Calculated properties

Pb2CdSn3Te6 (C2/m) | PBEsol | mean distance d_avg of the 6 nearest atoms from the Te site: 3.149 Å